Calculations on Li1 Mg2 N1 Te1 (space group #123) with r2SCAN meta-GGA yield a bulk modulus of 73 GPa.

With r2SCAN meta-GGA, we obtain for Ag4 Al1 (space group #87) a bulk modulus of 108 GPa.

With r2SCAN+rVV10, we obtain for Al2 Ga1 Zn1 (space group #160) a bulk modulus of 86 GPa.

With r2SCAN+rVV10, we obtain for B12 Na2 Si3 (space group #131) a bulk modulus of 153 GPa.

Calculations on In2 Mo3 N6 Zn1 (space group #160) with r2SCAN+rVV10 yield a bulk modulus of 210 GPa.

Calculations on Cr1 Li2 O3 (space group #36) with r2SCAN+U yield a bulk modulus of 75 GPa.

With r2SCAN+rVV10, we obtain for Rb2KBi2ScS6 (space group P-3m1) a bulk modulus of 48 GPa.

With r2SCAN+rVV10, we obtain for Li2MgSe2 (space group R3m) a bulk modulus of 36 GPa.

With r2SCAN meta-GGA, we obtain for N2 Ta1 W1 (space group #187) a bulk modulus of 379 GPa.

Calculations on Co2 Ni2 Pt1 (space group #139) with r2SCAN meta-GGA yield a bulk modulus of 223 GPa.

With r2SCAN meta-GGA, we obtain for F6 Si1 Zn1 (space group #148) a bulk modulus of 39 GPa.

With r2SCAN+U, we obtain for Bi8Ni8O23 (space group Pmc21) a bulk modulus of 118 GPa.

Calculations on Br4 Cl2 H8 Mg2 O8 Zn3 (space group #2) with r2SCAN+rVV10 yield a bulk modulus of 26 GPa.

With r2SCAN meta-GGA, we obtain for MgHfZr (space group I4mm) a bulk modulus of 68 GPa.

Calculations on Ag4Au4Cd (space group I4/mmm) with r2SCAN meta-GGA yield a bulk modulus of 121 GPa.

Calculations on SnSiO4 (space group Cmcm) with r2SCAN meta-GGA yield a bulk modulus of 117 GPa.